Computed values

| compound | space group | system | functional | remark | result |
|---|---|---|---|---|---|
| Ag1 Mo3 | No. 223 | - | EAM (force field) | - | lowest optical phonon at the zone centre (negative if imaginary) 128.0 cm⁻¹ |
| C2 Ga1 Nb1 | No. 186 | - | SevenNet-l3i5 (machine-learned potential) | - | lowest optical phonon at the zone centre (negative if imaginary) 95.65 cm⁻¹ |
| antifluorite Li₂O | - | (111)-plane biaxial strain: -2% | PBE | - | lowest optical phonon at the zone centre (negative if imaginary) 421.9 cm⁻¹ |
| Ni1 O1 | - | two-dimensional crystal, in-plane strain: -2%, biaxial | PBE | doubtful | lowest optical phonon at the zone centre (negative if imaginary) 175.3 cm⁻¹ |
| TiRu | P4/nmm | on the lattice of TiCu | PBEsol | - | lowest optical phonon at the zone centre (negative if imaginary) 120.1 cm⁻¹ |
| MgCdHgSe3 | P3m1 | - | PBEsol | - | lowest optical phonon at the zone centre (negative if imaginary) 23.34 cm⁻¹ |
| Cs1 F2 Rb1 | No. 123 | - | PBE | - | lowest optical phonon at the zone centre (negative if imaginary) 49.08 cm⁻¹; mean electronic relative permittivity 2.180 |
| Hf1 Se2 | No. 164 | cell parameters taken from HfS₂ | PBE+D3(BJ) | - | lowest optical phonon at the zone centre (negative if imaginary) 114.8 cm⁻¹ |
| Hg1 Te2 Zn1 | No. 115 | - | LDA | - | lowest optical phonon at the zone centre (negative if imaginary) 32.10 cm⁻¹ |
| B2 MgSc | Pm-3m | +1% uniaxial strain along [110] | PET-MAD-S 1.6 (machine-learned potential) | - | lowest optical phonon at the zone centre (negative if imaginary) 270.0 cm⁻¹ |
| Ca1 Ge1 | No. 63 | - | LDA | - | lowest optical phonon at the zone centre (negative if imaginary) 93.80 cm⁻¹ |
| Ga5AlP5As | Cm | - | GFN1-xTB (tight binding) | - | lowest optical phonon at the zone centre (negative if imaginary) 52.66 cm⁻¹ |